| crystal | case | functional | remark | result |
|---|---|---|---|---|
| 2H-WS2 (space group P63/mmc) with P replacing 1.56% of the S atoms (5.7×10²⁰ cm⁻³) | bulk layered structure, periodically repeated neutral impurities, r2SCAN+rVV10 lattice of the pure host, spin-orbit coupling not included | r2SCAN on r2SCAN+rVV10 geometries | the same calculation in HSE06 missed its lab check | calculated energy gap change of the dopant-free host with an equal number of holes in a homogeneous neutralizing background 0.007 eV; optical effective mass of the undoped host with the same number of holes in a jellium background 0.767 m0; unscreened ħω_p (undoped host, same hole concentration in jellium) 1.02 eV |
| 2H-WSe2 (space group P63/mmc) with P replacing 1.56% of the Se atoms (5.0×10²⁰ cm⁻³) | bulk layered structure, periodically repeated neutral impurities, r2SCAN+rVV10 lattice of the pure host, spin-orbit coupling not included | LAK on r2SCAN+rVV10 geometries | the same calculation in HSE06 missed its lab check | calculated energy gap change of the dopant-free host with an equal number of holes in a homogeneous neutralizing background 0.001 eV |
| P-site-doped InP (F-43m) with 7.3×10²⁰ Se atoms per cm³ (3.7% of that sublattice) | neutral dopants in a periodic supercell, lattice constants fixed at the undoped r2SCAN+rVV10 values, without SOC | HSE06 on r2SCAN geometries | this method missed its lab check | calculated ΔE_g (undoped host, same electron density, jellium background) -0.043 eV |
| As-substituted 4H-SiC (P63mc, dopant concentration 7.6×10²⁰ cm⁻³, 1.56% of C positions) | dopants: neutral and periodic, site: hexagonal, neighbors: 4 Si, lattice: undoped r2SCAN, site symmetry: 3m, SOC: off | DFT (r2SCAN) | the same calculation in HSE06 missed its lab check; another form is close in energy, and other methods may prefer it | calculated ΔE_g (undoped host, same electron density, jellium background) -0.006 eV; Drude effective mass of the pure host with as many conduction electrons on a homogeneous positive background 0.420 m0; unscreened plasma frequency of the undoped host with the same number of electrons in a jellium background 1.58 eV |
| ZnO (P63mc) with Ga on 2.78% of the Zn sites (1.2×10²¹ cm⁻³) | periodic array of neutral dopants, at the undoped r2SCAN lattice, no spin-orbit coupling | TASK on r2SCAN geometries | the same calculation in HSE06 missed its lab check | calculated ΔE_g (undoped host, same electron density, jellium background) -0.068 eV; shift of the absorption edge to higher energy in the dopant-free host with the same number of extra electrons in jellium 1.225 eV; Drude effective mass of the pure host with as many conduction electrons on a homogeneous positive background 0.458 m0; unscreened plasma frequency of the undoped host with the same number of electrons in a jellium background 1.88 eV |
| SiGe (F-43m) with Ga on 3.7% of the Si sites (8.7×10²⁰ cm⁻³) | ordered alloy, periodic array of neutral dopants, at the undoped r2SCAN lattice, no spin-orbit coupling | DFT (r2SCAN) | the same calculation in HSE06 missed its lab check | calculated energy gap change of the dopant-free host with an equal number of holes in a homogeneous neutralizing background 0.019 eV; optical effective mass of the undoped host with the same number of holes in a jellium background 0.326 m0; unscreened ħω_p (undoped host, same hole concentration in jellium) 1.92 eV |
| heavily silicon-doped InAs (F-43m, 1.1×10²¹ dopant atoms/cm³ on 6.25% of the indium sites) | neutral dopants in a periodic supercell, lattice constants fixed at the undoped r2SCAN+rVV10 values, without SOC | DFT (r2SCAN) | the same calculation in HSE06 missed its lab check | calculated ΔE_g (undoped host, same electron density, jellium background) -0.015 eV |
| 3C-SiC:Te (F-43m, [Te] = 3.0×10²¹ cm⁻³, 6.25% of C sites) | regularly spaced neutral dopants, constrained to the pristine r2SCAN cell, no SO coupling | HSE06 on r2SCAN geometries | this method missed its lab check | calculated ΔE_g (undoped host, same electron density, jellium background) -0.203 eV; Drude effective mass of the pure host with as many conduction electrons on a homogeneous positive background 0.434 m0; unscreened plasma frequency of the undoped host with the same number of electrons in a jellium background 4.38 eV |